DFT results

Within MACE-MPA-0 (machine-learned potential), a (100)-oriented surface of permingeatite (Cu3SbSe4) (11.5 Å thick film) is found to have a surface energy of 0.47 J/m². Within PBEsol, a (001)-oriented Ba2HfO4 surface in I4/mmm (13.5 Å thick film) (remark: doubtful: it includes the strain energy of another functional's geometry) is found to have a surface energy of 0.58 J/m². a (010)-oriented Fe3Co surface in Cmmm (4.0 Å thick film) was studied in LDA (remark: doubtful: it includes the strain energy of another functional's geometry), where its surface energy equals 2.82 J/m². Within PBE, a (010)-oriented iron diantimonide surface in Pnnm (6.5 Å thick film) is found to have a surface energy of 0.93 J/m².